Calculated properties

[GGA-PBEsol] CoAl5Ta2 (space group Cmmm) (remark: not the ground state): average volume per atom = 15.1 Å³ per atom